Crystal & Case & Method & Remark & Log10 of the uptake rate on Ru(0001) over that on fluorinated Al2O3 (150 °C) & Log10 of the uptake rate on Ru(0001) over that on fluorinated Al2O3 (250 °C) & Log10 of the uptake rate on Ru(0001) over that on fluorinated Al2O3 (350 °C) \\
\hline
bare Ru(0001) versus amorphous Al2O3 with 7.2 F per nm² & initial uptake of tricarbonyl(2,3-dimethylbutadiene)ruthenium with no inhibitor, precursor at 10 Pa & transition-state theory on rev-vdW-DF2//r²SCAN+rVV10 (no better than guessing on published processes) & this method missed its lab check on sticking probabilities; first steps on ideal surfaces, not a film's selectivity; one patch of a glass that a learned potential made; the slab has a lower form; this approach missed its lab check on selectivity; uptake on Ru(0001) may be too high & 11.6 & 10.3 & 9.4 \\